| compound | space group | method | lowest zone-center optical phonon frequency (negative if imaginary) [cm^-1] |
|---|---|---|---|
| Rh5CoAl6 | Cmmm | SevenNet-l3i5 (machine-learned potential) | 93.49 |